DFT results

AcCsTe₂ (space group #166)
functional: r²SCAN+rVV10
calculated density: 5.59 g/cm³
energy above the convex hull of competing phases: -110 meV per atom
cohesive energy (E_coh): 4.17 eV atom⁻¹

Sc₃₁BaS₃₂ (space group #6)
functional: DFT (r2SCAN)
calculated density: 3.48 g/cm³
energy above the convex hull of competing phases: 137 meV per atom
cohesive energy (E_coh): 5.46 eV atom⁻¹
N(EF): 0.47 per eV per atom

MgBa₂O₃ (space group #71)
functional: DFT (r2SCAN)
calculated density: 5.44 g/cm³
energy above the convex hull of competing phases: 189 meV per atom
cohesive energy (E_coh): 5.02 eV atom⁻¹

GeNF (space group #164)
functional: vdW-DF-cx
calculated density: 4.26 g/cm³
energy above the convex hull of competing phases: 106 meV per atom

full-Heusler GaNbFe₂ (space group #225)
functional: r²SCAN+rVV10
calculated density: 8.51 g/cm³
cohesive energy (E_coh): 5.07 eV atom⁻¹
N(EF): 0.395 per eV per atom

ScMg₂AgTe₄ (space group #121)
functional: DFT (r2SCAN)
calculated density: 4.35 g/cm³
energy above the convex hull of competing phases: 82 meV per atom
cohesive energy (E_coh): 3.34 eV atom⁻¹

TiFeOs2Al2 (space group P-3m1)
functional: DFT (r2SCAN)
calculated density: 10.94 g/cm³
energy above the convex hull of competing phases: 83 meV per atom
cohesive energy (E_coh): 5.97 eV atom⁻¹
N(EF): 0.37 per eV per atom

ZnYCaSbO₆ (space group #7)
functional: r²SCAN+rVV10
calculated density: 5.81 g/cm³
energy above the convex hull of competing phases: 16 meV per atom
cohesive energy (E_coh): 5.46 eV atom⁻¹

2H-VS₂ (space group #194)
functional: r²SCAN+rVV10
calculated density: 3.59 g/cm³
energy above the convex hull of competing phases: 14 meV per atom
cohesive energy (E_coh): 4.75 eV atom⁻¹

SrLaSc3RuSn2 (space group P4/mmm)
functional: DFT (r2SCAN)
calculated density: 5.42 g/cm³
cohesive energy (E_coh): 4.55 eV atom⁻¹
N(EF): 0.36 per eV per atom

Ti₄SiC₃ MAX phase
functional: DFT (r2SCAN)
calculated density: 4.59 g/cm³
energy above the convex hull of competing phases: -2 meV per atom
cohesive energy (E_coh): 6.72 eV atom⁻¹
N(EF): 0.35 per eV per atom
experiment: density = 4.59 g/cm³ (theoretical density from lattice parameters)

Sm3IrIn5 (space group P321)
functional: DFT (r2SCAN)
calculated density: 8.92 g/cm³
energy above the convex hull of competing phases: 76 meV per atom
N(EF): 0.40 per eV per atom

YbO₂H₂ (space group #164)
functional: r²SCAN+D4
calculated density: 6.20 g/cm³
energy above the convex hull of competing phases: 145 meV per atom

AlCo₆Fe₅ (space group #71)
functional: DFT (r2SCAN)
calculated density: 7.97 g/cm³
energy above the convex hull of competing phases: 1 meV per atom
cohesive energy (E_coh): 4.89 eV atom⁻¹
N(EF): 0.19 per eV per atom

ZnMnSb (space group #11)
functional: DFT (r2SCAN)
calculated density: 7.09 g/cm³
energy above the convex hull of competing phases: 38 meV per atom
N(EF): 0.40 per eV per atom
experiment: ZnMnSb (ZrSiSe type, P4/nmm): density = 7.11 g/cm³ (refined occupancies Mn 0.889, Zn 0.942, X-ray diffraction)

K2CuAlF6 (space group Fm-3m)
functional: r²SCAN+rVV10
calculated density: 3.65 g/cm³
energy above the convex hull of competing phases: 80 meV per atom
cohesive energy (E_coh): 4.57 eV atom⁻¹

WV₇Sn₃GdO₂₈ (space group #1)
functional: DFT (r2SCAN)
calculated density: 3.53 g/cm³
energy above the convex hull of competing phases: 35 meV per atom
cohesive energy (E_coh): 5.76 eV atom⁻¹

CaTlCsSi₄O₁₀ (space group #2)
functional: DFT (PBEsol)
calculated density: 3.88 g/cm³
energy above the convex hull of competing phases: 0 meV per atom

Fe₆WTa₆ (space group #166)
functional: DFT (r2SCAN)
calculated density: 13.96 g/cm³
energy above the convex hull of competing phases: 2 meV per atom
cohesive energy (E_coh): 6.53 eV atom⁻¹
N(EF): 0.56 per eV per atom

Ti₃ZrO₈ (space group #21)
functional: DFT (r2SCAN)
calculated density: 4.14 g/cm³
energy above the convex hull of competing phases: 33 meV per atom
cohesive energy (E_coh): 6.94 eV atom⁻¹

Co₂Se₃ (space group #60)
functional: optB88-vdW
calculated density: 7.19 g/cm³
energy above the convex hull of competing phases: 19 meV per atom
N(EF): 0.38 per eV per atom

Sn₂Hf₅B₈ (space group #187)
functional: DFT (r2SCAN)
calculated density: 10.73 g/cm³
energy above the convex hull of competing phases: 27 meV per atom
cohesive energy (E_coh): 6.74 eV atom⁻¹
N(EF): 0.18 per eV per atom

WSi (space group #62)
functional: DFT (r2SCAN)
calculated density: 11.73 g/cm³
energy above the convex hull of competing phases: 114 meV per atom
cohesive energy (E_coh): 6.44 eV atom⁻¹
N(EF): 0.23 per eV per atom

MgCuLiSiO₄ (space group #7)
functional: DFT (r2SCAN)
calculated density: 3.65 g/cm³
energy above the convex hull of competing phases: 105 meV per atom
cohesive energy (E_coh): 5.27 eV atom⁻¹

Ti₂HfO₆ (space group #141)
functional: DFT (r2SCAN)
calculated density: 5.57 g/cm³
energy above the convex hull of competing phases: 35 meV per atom
cohesive energy (E_coh): 7.09 eV atom⁻¹

NiPb₂F₆ (space group #147)
functional: r²SCAN+U+rVV10
calculated density: 8.19 g/cm³
energy above the convex hull of competing phases: 24 meV per atom

InNiSc (space group #51)
functional: DFT (r2SCAN)
calculated density: 6.81 g/cm³
energy above the convex hull of competing phases: 1 meV per atom
cohesive energy (E_coh): 4.21 eV atom⁻¹
N(EF): 0.72 per eV per atom

K₂NiWO₁₀P₂ (space group #92)
functional: r²SCAN+U
calculated density: 4.00 g/cm³
energy above the convex hull of competing phases: -24 meV per atom

Al₃Ir₂Er (space group #191)
functional: DFT (r2SCAN)
calculated density: 10.34 g/cm³
N(EF): 0.476 per eV per atom

FeMnSi (space group #62)
functional: DFT (r2SCAN)
calculated density: 6.28 g/cm³
cohesive energy (E_coh): 4.54 eV atom⁻¹
N(EF): 0.287 per eV per atom

Nb₄CuNa₃O₁₂ (space group #148)
functional: DFT (r2SCAN)
calculated density: 4.65 g/cm³
energy above the convex hull of competing phases: 36 meV per atom
cohesive energy (E_coh): 5.92 eV atom⁻¹

Bi₁₇GdSb₆TeSe₃₅ (space group #6)
functional: r²SCAN+rVV10
calculated density: 6.90 g/cm³
energy above the convex hull of competing phases: 30 meV per atom
cohesive energy (E_coh): 3.13 eV atom⁻¹